Task: estimate the LAK on r2SCAN geometries result for an O atom (bonded to 2 Ga and 1 Zn; 2.67 Å from the defect) at interstitial H (charge -1; as H on metal; nearest metals In at 1.8 Å, In at 2.3 Å, Ga at 3.2 Å, Zn at 3.5 Å and Ga at 3.5 Å) in amorphous InGaZnO4 of low density (5.53 g/cm³) (remark: such values missed their lab check; a learned potential made the glass; usually not the lowest form at this charge).
Answer: quadrupole coupling C_Q of ¹⁷O 4.77 MHz